Crystal	Space group	Case	Theory	Remark	Result
W	Im-3m	Ti on W's site at the 1/2⟨111⟩ edge dislocation, Burgers vector 1/2⟨111⟩, line along ⟨112⟩, glide plane (110), one defect per 7.7 Å of line	GGA-PBEsol	-	distance between Ti and its closest neighboring atom at the core 2.71 Å; Loewdin partial charge of the titanium atom at the dislocation core 0.36 e; distance of the lowest-energy site from the dislocation core centre 1.7 Å; excess Voronoi volume of the lowest-energy site, evaluated in the undecorated dislocation core 16.7 %
Pt2CuIn	P4/mmm, tetragonal	r2SCAN-optimized geometry	r2SCAN + spin-orbit coupling + Boltzmann transport with a constant mean free path	the same calculation in r2SCAN missed its lab check	ordinary RH at 295 K (H ∥ a, low-field limit, negative if electron-like) 1.38 ×10⁻¹⁰ m³/C; RH (ordinary, B → 0, B ∥ c, T = 295 K, negative if electron-like) 7.91 ×10⁻¹⁰ m³/C; directional mean of the ordinary Hall coefficient for ωcτ ≪ 1 at 295 K (RH < 0 for electrons) 3.56 ×10⁻¹⁰ m³/C
loss of one H from BH2OC(CH3)(CHC(CH3)(O))* to form BHOC(CH3)(CHC(CH3)(O))* and H* on rhodium (211)	-	-	RPBE//rev-vdW-DF2	not checked against measurements; a bond is so stretched that an adsorbate may be little more than its pieces	reaction energy with each species adsorbed separately -0.39 eV
TiN (100), bare	-	reaction [C6H6N]* + Mo(C6H6)2 → [C6H6N]Mo(C6H6)* + C6H6 at a full inhibitor layer of aniline (bound by aniline → C6H6N* + ½ H2; 4.5 per nm²), 10 Pa gas pressure, 1.78 nm² cell	transition-state theory on rev-vdW-DF2//r2SCAN+rVV10	not checked against measurements; a structure isn't fully relaxed; from a constrained structure, not a true saddle; the final products' energy is unknown; with estimated vibrations	log10 of the net rate per site in s⁻¹ at 150 °C, ignoring competing reactions -63.6; log10 of the net rate per site in s⁻¹ at 250 °C, ignoring competing reactions -51.4; log10 of the net rate per site in s⁻¹ at 350 °C, ignoring competing reactions -43.1
gas-phase ligand-transfer reaction leading from WF6 + Al(N(CH3)2)3 to W(N(CH3)2)F5 + Al(N(CH3)2)2F	-	-	ωB97X-D3(BJ)	-	ΔrS(298 K, 1 bar) 42.6 J/(mol K); zero-point vibrational energy contribution to the heat of reaction -0.1 kJ/mol
gas-phase formation of WO(SiH3)Cl3 and HCl from WOCl4 and SiH4 by silylation	-	-	ωB97M-V//ωB97X-D3(BJ) (ωB97X-V for some structures)	-	Eckart tunnelling correction κ for the highest-energy TS at 100 °C 1.7; Eckart tunnelling correction κ for the highest-energy TS at 200 °C 1.4; Eckart tunnelling correction κ for the highest-energy TS at 300 °C 1.2; Eckart tunnelling correction κ for the highest-energy TS at 400 °C 1.2
Li2PdH2	I4/mmm, tetragonal	r2SCAN-optimized geometry	r2SCAN + Boltzmann transport with a constant mean free path	this method missed its lab check; so anisotropic that a polycrystal's value can lie far from the mean	ordinary RH at 295 K (H ∥ a, low-field limit, negative if electron-like) -5.62 ×10⁻¹⁰ m³/C; RH (ordinary, B → 0, B ∥ c, T = 295 K, negative if electron-like) -7.10 ×10⁻¹⁰ m³/C; directional mean of the ordinary Hall coefficient for ωcτ ≪ 1 at 295 K (RH < 0 for electrons) -6.11 ×10⁻¹⁰ m³/C
Ga–Sb bond cleavage in Ga(OH)2(H2O)-SbH2 (a cluster model of GaSb) by H3PO4 in aqueous solution	-	3 additional explicit H₂O, etchant at 1 mol L⁻¹, path starting with binding of the new group at the metal center	LC-ωPBE-D3(BJ)/SMD//B3LYP-D4	this method missed its lab check; includes the metal's uptake of water; the metal may hold too few waters	Gibbs energy change ΔG for forming the prereaction complex from the separated reactants at 25 °C -21.8 kJ/mol; Gibbs free energy of the first transition state (Ga-O bond formation) relative to the separated reactants at 25 °C 12.6 kJ/mol; free energy of intermediate 1 (bond not yet cleaved, new ligand other than water bound to the metal) at 25 °C with respect to the separated reactants -30.5 kJ/mol; G(TS2, 2 H transfers) − G(separated reactants) at 25 °C 45.0 kJ/mol; Gibbs free energy of the second intermediate (bond intact, new non-water ligand on the metal) relative to the separated reactants at 25 °C 4.7 kJ/mol; G(TS3, Ga-Sb breaking) − ΣG(isolated reactants) at 25 °C 30.7 kJ/mol